{"formula": "GeSi₁₁", "sg": "C222", "xc": "PET-OMat-S (machine-learned potential)", "softest optical mode frequency at q = 0 (negative if unstable) [cm^-1]": 39.07}